## clean Cu(100), ordered monolayer of the phosphonic acid C11H25O3P (R-PO(OH)2 → RPO3H* + ½ H2, R = undecyl)
rev-vdW-DF2 results
remark: not checked against measurements; a small difference, which magnifies errors
energy change per molecule added on taking the packing density from 3.94 to 4.51 per nm² (negative if energy is released): -3.6 eV